Relaxed structures from a DFT study of the reaction H2 → H* + H* (dissociative adsorption) on bare Pd(111)

They can include metastable forms and reference structures, such as a clean host or a free molecule. Learned potentials proposed many of the starting structures, and made any amorphous part.

A slab (H2Pd64, net moment 24.8 μB), relaxed in r2SCAN+rVV10 with the first 32 atoms held:
66
Lattice="11.0037 0 0 -5.5019 9.5295 0 0 0 22.5" pbc="T T F"
Pd 0 1.589 6
Pd 2.751 1.589 6
Pd 5.503 1.589 6
Pd 8.254 1.589 6
Pd -1.375 3.971 6
Pd 1.375 3.971 6
Pd 4.127 3.971 6
Pd 6.878 3.971 6
Pd -2.751 6.354 6
Pd 0 6.354 6
Pd 2.751 6.354 6
Pd 5.503 6.354 6
Pd -4.127 8.736 6
Pd -1.376 8.736 6
Pd 1.375 8.736 6
Pd 4.127 8.736 6
Pd 1.375 0.794 8.246
Pd 4.127 0.794 8.246
Pd 6.878 0.794 8.246
Pd 9.629 0.794 8.246
Pd 0 3.177 8.246
Pd 2.751 3.177 8.246
Pd 5.503 3.177 8.246
Pd 8.254 3.177 8.246
Pd -1.375 5.559 8.246
Pd 1.375 5.559 8.246
Pd 4.127 5.559 8.246
Pd 6.878 5.559 8.246
Pd -2.751 7.942 8.246
Pd 0 7.942 8.246
Pd 2.751 7.942 8.246
Pd 5.503 7.942 8.246
Pd -1.372 2.379 10.472
Pd 1.381 2.384 10.472
Pd 4.127 2.382 10.47
Pd 6.879 2.379 10.473
Pd -2.748 4.762 10.473
Pd 0.002 4.761 10.473
Pd 2.752 4.777 10.498
Pd 5.505 4.761 10.472
Pd -1.369 7.144 10.471
Pd 1.389 7.138 10.492
Pd 4.118 7.139 10.496
Pd 6.878 7.144 10.47
Pd -2.748 9.527 10.473
Pd 0.004 9.523 10.47
Pd 2.755 9.528 10.472
Pd 5.504 9.523 10.472
Pd 0.005 1.581 12.725
Pd 2.755 1.576 12.726
Pd 5.506 1.581 12.725
Pd 8.258 1.586 12.728
Pd 1.367 3.942 12.729
Pd 4.143 3.94 12.722
Pd -1.375 3.961 12.727
Pd 6.886 3.961 12.727
Pd -2.746 6.347 12.725
Pd -0.02 6.346 12.723
Pd 5.531 6.347 12.722
Pd -4.118 8.73 12.729
Pd -1.374 8.731 12.726
Pd 1.367 8.749 12.721
Pd 4.143 8.75 12.727
Pd 2.756 6.343 12.823
H 2.474 6.032 14.504
H 3.019 6.687 14.501

A slab (H2Pd64, net moment 24.8 μB), relaxed in r2SCAN+rVV10 with the first 32 atoms held:
66
Lattice="11.0037 0 0 -5.5019 9.5295 0 0 0 22.5" pbc="T T F"
Pd 0 1.589 6
Pd 2.751 1.589 6
Pd 5.503 1.589 6
Pd 8.254 1.589 6
Pd -1.375 3.971 6
Pd 1.375 3.971 6
Pd 4.127 3.971 6
Pd 6.878 3.971 6
Pd -2.751 6.354 6
Pd 0 6.354 6
Pd 2.751 6.354 6
Pd 5.503 6.354 6
Pd -4.127 8.736 6
Pd -1.376 8.736 6
Pd 1.375 8.736 6
Pd 4.127 8.736 6
Pd 1.375 0.794 8.246
Pd 4.127 0.794 8.246
Pd 6.878 0.794 8.246
Pd 9.629 0.794 8.246
Pd 0 3.177 8.246
Pd 2.751 3.177 8.246
Pd 5.503 3.177 8.246
Pd 8.254 3.177 8.246
Pd -1.375 5.559 8.246
Pd 1.375 5.559 8.246
Pd 4.127 5.559 8.246
Pd 6.878 5.559 8.246
Pd -2.751 7.942 8.246
Pd 0 7.942 8.246
Pd 2.751 7.942 8.246
Pd 5.503 7.942 8.246
Pd 8.256 0 10.472
Pd -1.372 2.381 10.473
Pd 1.38 2.384 10.47
Pd 4.127 2.385 10.471
Pd 6.879 2.381 10.473
Pd -2.749 4.764 10.473
Pd 0.001 4.763 10.472
Pd 2.754 4.778 10.497
Pd 5.506 4.763 10.473
Pd -1.369 7.146 10.471
Pd 1.391 7.139 10.497
Pd 4.119 7.14 10.494
Pd 6.877 7.146 10.471
Pd -5.5 9.526 10.47
Pd -2.748 9.528 10.473
Pd 0.004 9.525 10.471
Pd 0.004 1.585 12.725
Pd 2.755 1.581 12.726
Pd 5.505 1.586 12.725
Pd 8.256 1.59 12.728
Pd 1.366 3.946 12.721
Pd 4.142 3.947 12.725
Pd -1.377 3.966 12.726
Pd 6.885 3.966 12.727
Pd -2.747 6.351 12.725
Pd -0.022 6.351 12.724
Pd 5.53 6.352 12.724
Pd -4.118 8.735 12.728
Pd -1.376 8.736 12.727
Pd 1.366 8.755 12.724
Pd 4.144 8.754 12.72
Pd 2.752 6.351 12.822
H 3.153 6.166 14.502
H 2.413 6.587 14.508

A slab (H2Pd64, net moment 24.8 μB), relaxed in r2SCAN+rVV10 with the first 32 atoms held:
66
Lattice="11.0037 0 0 -5.5019 9.5295 0 0 0 22.5" pbc="T T F"
Pd 0 1.588 6
Pd 2.751 1.588 6
Pd 5.502 1.588 6
Pd 8.254 1.588 6
Pd -1.376 3.971 6
Pd 1.376 3.971 6
Pd 4.127 3.971 6
Pd 6.878 3.971 6
Pd -2.751 6.354 6
Pd 0 6.354 6
Pd 2.751 6.354 6
Pd 5.502 6.354 6
Pd -4.127 8.736 6
Pd -1.376 8.736 6
Pd 1.376 8.736 6
Pd 4.127 8.736 6
Pd 1.376 0.794 8.246
Pd 4.127 0.794 8.246
Pd 6.878 0.794 8.246
Pd 9.629 0.794 8.246
Pd 0 3.177 8.246
Pd 2.751 3.177 8.246
Pd 5.502 3.177 8.246
Pd 8.254 3.177 8.246
Pd -1.376 5.56 8.246
Pd 1.376 5.56 8.246
Pd 4.127 5.56 8.246
Pd 6.878 5.56 8.246
Pd -2.751 7.942 8.246
Pd 0 7.942 8.246
Pd 2.751 7.942 8.246
Pd 5.502 7.942 8.246
Pd -1.366 2.379 10.474
Pd 1.382 2.383 10.471
Pd 4.129 2.385 10.469
Pd 6.884 2.38 10.473
Pd -2.744 4.763 10.473
Pd 0.004 4.765 10.474
Pd 2.754 4.776 10.497
Pd 5.507 4.762 10.473
Pd -1.366 7.146 10.473
Pd 1.393 7.137 10.498
Pd 4.116 7.136 10.499
Pd 6.876 7.144 10.472
Pd -5.498 9.522 10.47
Pd -2.746 9.527 10.473
Pd 0.007 9.525 10.47
Pd 2.757 9.528 10.474
Pd 0.008 1.584 12.728
Pd 2.76 1.581 12.728
Pd 5.511 1.585 12.723
Pd 8.261 1.592 12.73
Pd 1.369 3.944 12.727
Pd 4.143 3.945 12.725
Pd -1.372 3.967 12.73
Pd 6.887 3.968 12.728
Pd 5.532 6.348 12.728
Pd -2.744 6.353 12.726
Pd -0.017 6.351 12.73
Pd -4.116 8.735 12.728
Pd -1.37 8.736 12.727
Pd 1.374 8.753 12.724
Pd 4.148 8.752 12.726
Pd 2.758 6.349 12.833
H 2.328 6.295 14.517
H 3.173 6.372 14.521

A slab (H2Pd64, net moment 23.5 μB), relaxed in r2SCAN+rVV10 with the first 32 atoms held:
66
Lattice="11.0037 0 0 -5.5019 9.5295 0 0 0 22.5" pbc="T T F"
Pd 0 1.589 6
Pd 2.751 1.589 6
Pd 5.503 1.589 6
Pd 8.254 1.589 6
Pd -1.375 3.971 6
Pd 1.375 3.971 6
Pd 4.127 3.971 6
Pd 6.878 3.971 6
Pd -2.751 6.354 6
Pd 0 6.354 6
Pd 2.751 6.354 6
Pd 5.503 6.354 6
Pd -4.127 8.736 6
Pd -1.376 8.736 6
Pd 1.375 8.736 6
Pd 4.127 8.736 6
Pd 1.375 0.794 8.246
Pd 4.127 0.794 8.246
Pd 6.878 0.794 8.246
Pd 9.629 0.794 8.246
Pd 0 3.177 8.246
Pd 2.751 3.177 8.246
Pd 5.503 3.177 8.246
Pd 8.254 3.177 8.246
Pd -1.375 5.559 8.246
Pd 1.375 5.559 8.246
Pd 4.127 5.559 8.246
Pd 6.878 5.559 8.246
Pd -2.751 7.942 8.246
Pd 0 7.942 8.246
Pd 2.751 7.942 8.246
Pd 5.503 7.942 8.246
Pd 0.003 0.002 10.477
Pd 2.755 -0.001 10.472
Pd -1.369 2.381 10.485
Pd 1.378 2.386 10.492
Pd 4.128 2.382 10.473
Pd 6.882 2.381 10.473
Pd -2.744 4.761 10.478
Pd 0.003 4.764 10.496
Pd 2.749 4.761 10.492
Pd 5.504 4.763 10.472
Pd -4.124 7.145 10.471
Pd -1.368 7.144 10.478
Pd 1.38 7.143 10.485
Pd 4.124 7.142 10.477
Pd 0.005 9.528 10.472
Pd 2.756 9.527 10.473
Pd 2.775 1.572 12.732
Pd 5.508 1.585 12.726
Pd 8.242 1.576 12.734
Pd 4.151 3.958 12.734
Pd 6.879 3.969 12.726
Pd 5.511 6.349 12.725
Pd -2.749 6.353 12.723
Pd -4.119 8.728 12.725
Pd -1.37 8.735 12.724
Pd 1.385 8.75 12.732
Pd 4.132 8.731 12.727
Pd 0.004 1.549 12.762
Pd -1.408 3.971 12.767
Pd 1.405 3.953 12.8
Pd -0.015 6.381 12.767
Pd 2.787 6.367 12.764
H -0.015 3.142 13.559
H 1.396 5.586 13.559

A slab (H2Pd64, net moment 23.5 μB), relaxed in r2SCAN+rVV10 with the first 32 atoms held:
66
Lattice="11.0037 0 0 -5.5019 9.5295 0 0 0 22.5" pbc="T T F"
Pd 0 1.589 6
Pd 2.751 1.589 6
Pd 5.503 1.589 6
Pd 8.254 1.589 6
Pd -1.375 3.971 6
Pd 1.375 3.971 6
Pd 4.127 3.971 6
Pd 6.878 3.971 6
Pd -2.751 6.354 6
Pd 0 6.354 6
Pd 2.751 6.354 6
Pd 5.503 6.354 6
Pd -4.127 8.736 6
Pd -1.376 8.736 6
Pd 1.375 8.736 6
Pd 4.127 8.736 6
Pd 1.375 0.794 8.246
Pd 4.127 0.794 8.246
Pd 6.878 0.794 8.246
Pd 9.629 0.794 8.246
Pd 0 3.177 8.246
Pd 2.751 3.177 8.246
Pd 5.503 3.177 8.246
Pd 8.254 3.177 8.246
Pd -1.375 5.559 8.246
Pd 1.375 5.559 8.246
Pd 4.127 5.559 8.246
Pd 6.878 5.559 8.246
Pd -2.751 7.942 8.246
Pd 0 7.942 8.246
Pd 2.751 7.942 8.246
Pd 5.503 7.942 8.246
Pd 2.755 -0.001 10.469
Pd -1.369 2.38 10.473
Pd 1.379 2.387 10.479
Pd 4.13 2.384 10.47
Pd 6.884 2.382 10.473
Pd -2.746 4.763 10.472
Pd 0.006 4.766 10.485
Pd 2.753 4.767 10.491
Pd 5.505 4.766 10.478
Pd -4.125 7.144 10.476
Pd -1.368 7.143 10.479
Pd 1.382 7.143 10.491
Pd 4.126 7.143 10.498
Pd -5.5 9.527 10.476
Pd 0.005 9.528 10.47
Pd 2.758 9.526 10.478
Pd 0.006 1.583 12.729
Pd 2.761 1.583 12.727
Pd 5.51 1.586 12.724
Pd 8.259 1.588 12.73
Pd 4.148 3.944 12.73
Pd -1.385 3.958 12.729
Pd 6.884 3.968 12.729
Pd -2.746 6.351 12.726
Pd -4.106 8.741 12.72
Pd -1.369 8.735 12.723
Pd 1.373 8.758 12.728
Pd 1.38 3.936 12.764
Pd 5.534 6.339 12.773
Pd -0.019 6.365 12.762
Pd 2.762 6.352 12.818
Pd 4.137 8.762 12.774
H 1.341 5.525 13.571
H 4.189 7.17 13.584

A slab (H2Pd64, net moment 23.5 μB), relaxed in r2SCAN+rVV10 with the first 32 atoms held:
66
Lattice="11.0037 0 0 -5.5019 9.5295 0 0 0 22.5" pbc="T T F"
Pd 0 1.589 6
Pd 2.751 1.589 6
Pd 5.503 1.589 6
Pd 8.254 1.589 6
Pd -1.375 3.971 6
Pd 1.375 3.971 6
Pd 4.127 3.971 6
Pd 6.878 3.971 6
Pd -2.751 6.354 6
Pd 0 6.354 6
Pd 2.751 6.354 6
Pd 5.503 6.354 6
Pd -4.127 8.736 6
Pd -1.376 8.736 6
Pd 1.375 8.736 6
Pd 4.127 8.736 6
Pd 1.375 0.794 8.246
Pd 4.127 0.794 8.246
Pd 6.878 0.794 8.246
Pd 9.629 0.794 8.246
Pd 0 3.177 8.246
Pd 2.751 3.177 8.246
Pd 5.503 3.177 8.246
Pd 8.254 3.177 8.246
Pd -1.375 5.559 8.246
Pd 1.375 5.559 8.246
Pd 4.127 5.559 8.246
Pd 6.878 5.559 8.246
Pd -2.751 7.942 8.246
Pd 0 7.942 8.246
Pd 2.751 7.942 8.246
Pd 5.503 7.942 8.246
Pd -1.37 2.379 10.474
Pd 1.379 2.383 10.471
Pd 4.131 2.384 10.47
Pd 6.884 2.381 10.473
Pd -2.746 4.763 10.474
Pd 0.004 4.766 10.478
Pd 2.753 4.771 10.483
Pd 5.505 4.766 10.477
Pd -1.371 7.143 10.478
Pd 1.38 7.145 10.496
Pd 4.128 7.144 10.496
Pd 6.879 7.142 10.477
Pd -2.747 9.528 10.468
Pd 0.007 9.527 10.475
Pd 2.755 9.525 10.483
Pd 5.502 9.526 10.475
Pd 0.008 1.586 12.73
Pd 2.759 1.587 12.726
Pd 5.51 1.588 12.725
Pd 8.261 1.589 12.731
Pd -1.369 3.965 12.728
Pd 1.381 3.95 12.727
Pd 4.133 3.952 12.726
Pd 6.886 3.966 12.726
Pd -2.744 6.351 12.73
Pd -4.107 8.74 12.721
Pd -1.38 8.74 12.72
Pd -0.019 6.333 12.775
Pd 2.756 6.322 12.826
Pd 5.534 6.334 12.771
Pd 1.373 8.765 12.773
Pd 4.147 8.765 12.772
H 1.344 7.164 13.573
H 4.174 7.156 13.57

A slab (H2Pd64, net moment 23.4 μB), relaxed in r2SCAN+rVV10 with the first 32 atoms held:
66
Lattice="11.0037 0 0 -5.5019 9.5295 0 0 0 22.5" pbc="T T F"
Pd 0 1.588 6
Pd 2.751 1.588 6
Pd 5.502 1.588 6
Pd 8.254 1.588 6
Pd -1.376 3.971 6
Pd 1.376 3.971 6
Pd 4.127 3.971 6
Pd 6.878 3.971 6
Pd -2.751 6.354 6
Pd 0 6.354 6
Pd 2.751 6.354 6
Pd 5.502 6.354 6
Pd -4.127 8.736 6
Pd -1.376 8.736 6
Pd 1.376 8.736 6
Pd 4.127 8.736 6
Pd 1.376 0.794 8.246
Pd 4.127 0.794 8.246
Pd 6.878 0.794 8.246
Pd 9.629 0.794 8.246
Pd 0 3.177 8.246
Pd 2.751 3.177 8.246
Pd 5.502 3.177 8.246
Pd 8.254 3.177 8.246
Pd -1.376 5.56 8.246
Pd 1.376 5.56 8.246
Pd 4.127 5.56 8.246
Pd 6.878 5.56 8.246
Pd -2.751 7.942 8.246
Pd 0 7.942 8.246
Pd 2.751 7.942 8.246
Pd 5.502 7.942 8.246
Pd 0.003 -0.001 10.473
Pd 2.753 0.001 10.472
Pd 5.505 0 10.472
Pd -1.372 2.382 10.473
Pd 1.378 2.387 10.478
Pd 4.129 2.387 10.478
Pd 6.88 2.382 10.473
Pd -2.748 4.765 10.473
Pd 0.005 4.765 10.485
Pd 2.754 4.765 10.496
Pd 5.503 4.765 10.486
Pd -1.37 7.145 10.476
Pd 1.382 7.143 10.49
Pd 4.125 7.143 10.49
Pd 6.876 7.144 10.476
Pd 2.755 9.527 10.473
Pd 0.002 1.583 12.731
Pd 2.756 1.581 12.729
Pd 5.509 1.582 12.728
Pd 8.258 1.585 12.731
Pd -1.386 3.957 12.735
Pd 6.899 3.959 12.733
Pd -2.745 6.352 12.728
Pd -4.12 8.738 12.728
Pd -1.373 8.738 12.725
Pd 1.38 8.754 12.732
Pd 4.134 8.755 12.734
Pd 1.364 3.932 12.77
Pd 4.146 3.932 12.769
Pd -0.024 6.368 12.761
Pd 2.757 6.38 12.799
Pd 5.539 6.371 12.762
H 1.35 5.543 13.557
H 4.179 5.536 13.557
